Calculated properties

At the DFT (PBE) level, YAl5N6 (space group C2/m) shows a volume per atom of 9.6 Å^3/atom.
According to DFT (PBE), monoclinic Zr$_3$CN$_2$ (space group No. 12) has a volume per atom of 12.5 Å^3/atom.